Computed values

With DFT (PBE), we obtain for cubic perovskite STO (+2% (001) biaxial strain) an energy difference ΔE with respect to the unstrained lattice of 9.586 meV/atom and a mean in-plane stress (negative in compression) of 6.303 GPa.
Calculations on La2IrSn4 (space group Amm2, #38) (+3% (010) biaxial strain) with SevenNet-0 (machine-learned potential) yield an energy difference ΔE with respect to the unstrained lattice of 11.40 meV/atom and a mean in-plane stress (negative in compression) of 2.066 GPa.
With r2SCAN meta-GGA, we obtain for Ga5AlSb6 (space group P3m1, #156) (+1.5% (11-20) biaxial strain) an energy difference ΔE with respect to the unstrained lattice of 4.408 meV/atom and a mean in-plane stress (negative in compression) of 1.670 GPa.
Calculations on ordered Ge0.25Si0.75O2 (space group P3, #143) (under uniaxial strain of +1.6% in the [0001] direction, other dimensions fixed) with rigid-ion Morse (force field) yield an energy difference ΔE with respect to the unstrained lattice of 2.901 meV/atom and a uniaxial stress (tension positive) of 3.251 GPa.